Calculated properties

We ran r2SCAN+U on Cs₂Fe(SO₄)F₂ (#4) and found that its ΔEf is -2.22 eV per atom.
When SrGeOSe₂ (#19) is calculated with HSE06+D3, the ΔEf is -1.54 eV per atom.